Simulation summary

Calculations on At1 Ba2 N2 in C2/c with PBEsol yield a ΘD (elastic) of 193.4 K. Calculations on Pb_Si in Pd5 Sc1 Si1 in P4/mmm (1/4 substitution) with r2SCAN+rVV10 yield a substitution energy E_sub of 2.64 eV. Calculations on Pb_Sn in Ni5 Pt1 Sn2 in I4/mmm (1/8 substitution) with PET-OMAD-S (machine-learned potential) yield a substitution energy E_sub of 1.37 eV. Calculations on the (100) surface of Mg4MnSTe4 in I-4 (14.7 Å film) with PBEsol yield an average nearest-neighbour interatomic distance of 2.593 Å, a slab thickness between the outermost nuclei of 13.74 Å and a minimum distance between any two atoms of 2.464 Å. Calculations on Ag2 S1 Se2 Si1 in Cmc2₁ with PBEsol yield a volume per atom of 22.5 Å^3/atom. Calculations on the (110) face of P2 Pd7 Sn1 in Fmmm (7.9 Å thick) with AM05 (remark: doubtful: it includes the strain energy of another functional's geometry) yield a surface formation energy of 1.32 J/m^2. With HSE06, we obtain for Cd_Sc (site 3 of 3) in Ga1 In2 N6 Sc3 in Pm (1/12 substitution) a calculated largest energy gap near the Fermi level of 1.699 eV, a calculated gap between the highest occupied and lowest unoccupied levels of 0.000 eV, a cell spin magnetic moment of 1 μB and a largest local spin magnetic moment μ_spin of 0.179 μB. With PET-OMat-S (machine-learned potential), we obtain for neutral Liᵢ in As3 Ga1 In6 P4 in Cm (28-atom supercell, referenced to the pure elements) a formation enthalpy of -0.58 eV. With r2SCAN, we obtain for Lu_Y in In3 N8 Sc3 Y2 in C2/m (1/4 substitution) a substitution energy E_sub of -0.34 eV. With PBEsol, we obtain for W_Cr in C1 Cr1 Mo1 Si2 Y2 in Cm (1/4 substitution) a density of states within about 0.4 eV of the Fermi energy of 0.391 states/eV per atom. With HSE06, we obtain for Cd_Al in Al1 As5 Ga6 Sb2 in R3m (1/4 substitution) (remark: doubtful) a cell spin magnetic moment of 0.000 μB and a largest local spin magnetic moment μ_spin of 0.000 μB. Experiment gives bulk Sb2S3 (Pnma) a smallest direct gap of 1.72 eV (single crystal, direct, optical absorption). Calculations on a 2D slab of antimony trisulfide in P2₁/m (number of layers: 2) with rVV10 yield a calculated direct gap Eg,dir of 1.029 eV. With mBEEF, we obtain for post-perovskite calcium stannate (remark: doubtful) a hole conductivity effective mass (directional harmonic mean) of 1.474 m_0. With r2SCAN+SOC, we obtain for LaScGa6 in P4/mmm a density of states within about 0.4 eV of the Fermi energy of 0.415 states/eV per atom. With BEEF-vdW, we obtain for neutral V_O (site 3 of 3) in Ge1 Nb1 O6 Sc1 in P4₂nm (36-site supercell) a calculated largest energy gap near the Fermi level of 1.742 eV and a calculated gap between the highest occupied and lowest unoccupied levels of 1.742 eV. With r2SCAN, we obtain for Te_Sb (site 3 of 4) in Ga1 In5 Sb6 in Pmm2 (1/12 substitution) a unit cell dimension a of 4.587 Å, a lattice parameter b of 13.94 Å, a unit cell dimension c of 6.502 Å, an average nearest-neighbor distance at the 4-coordinate dopant site of 2.949 Å and a relative change in volume per atom of 1.598 %.